Computed values

## Si-I, complex of carbon in an interstitial position and germanium on a lattice site, charge -1, spin 1/2, about Cs symmetry, nucleus: Si with 1 C at 1.76 Å and 2 Si at 2.28 Å, with the most spin
HSE06 hybrid DFT results
Voronoi spin population of the atom: 0.392 electrons
Ns↑ − Ns↓ in the atom's PAW sphere: 0.016 electrons
atomic p spin population ρp (PAW sphere): 0.129 electrons
Nd↑ − Nd↓ in the atom's PAW sphere: 0.002 electrons